Computed values

Formula	Symmetry	Functional	Mixing enthalpy with respect to P-6m2 TiTe and P-6m2 HfTe [meV per atom]
Hf1 Te3 Ti2	P-62c	r2SCAN	12.12